DFT results

CsRhSe₂ (cesium rhodium selenide) (#164), neutral rhodium interstitial (Rhᵢ), supercell of 36 atoms by PBEsol (remark: doubtful) => total magnetization of the cell 0.225 μB, max. atomic spin moment ms 0.073 μB
cubic perovskite strontium ferrate(IV), nitrogen replacing oxygen (NO), 1 in every 24 substituted by HSE06 => total magnetization of the cell 32.09 μB, max. atomic spin moment ms 3.611 μB
cadmium telluride, niobium replacing cadmium (NbCd), 12.5% Nb doping by PBEsol+SOC => total magnetization of the cell 2.924 μB, max. atomic spin moment ms 1.716 μB, magnitude of the largest atomic orbital magnetic moment 0.046 μB
zinc telluride (#164), neutral zinc interstitial (Znᵢ), supercell of 36 atoms by PBEsol+D3(BJ) => total magnetization of the cell 0.000 μB, max. atomic spin moment ms 0.000 μB